Calculated properties

Calculations on the reaction TaH2(Cp)* → TaH2* + (Cp)* on N-terminated ε-TaN(10-11) with optB88-vdW//rev-vdW-DF2 (remark: this method puts whole depositions too far uphill) yield a reaction energy (each species adsorbed separately) of 1.08 eV.
Calculations on the reaction H* + H* → H2(g) (recombinative desorption) with one atom from each of two neighbouring top atoms that aren't dimerised (SiH-H and SiH-H) on H-passivated Si(001)-(2×1) with −3.0% biaxial in-plane strain (2.22 nm² simulation cell) with ωB97M-V//r2SCAN+rVV10 (remark: not checked against measurements) yield a reaction energy (to the separated products) of 0.26 eV, a reaction energy (to the adsorbed products, before desorption) of 0.21 eV and a desorption energy of the gaseous product of 0.05 eV.
Calculations on the reaction Ga(CH3)3(g) → Ga(CH3)2* + CH3* (dissociative adsorption) at two atoms of one trimer (bare As and bare As) on clean GaAs(111)B(2×2) slab (1.66 nm² simulation cell) with HSE06-D3(BJ)//r2SCAN+rVV10 (remark: not checked against measurements; other bonds change too) yield a reaction energy (from the separated reactants to the product) of -0.02 eV.
With r2SCAN+rVV10//rev-vdW-DF2, we obtain for the reaction AlCpI* → AlI* + (Cp)* on Al/Co-terminated CoAl(110) (remark: this method puts whole depositions too far uphill; the slab's lower magnetic state isn't used) a reaction energy (each species adsorbed separately) of 0.28 eV.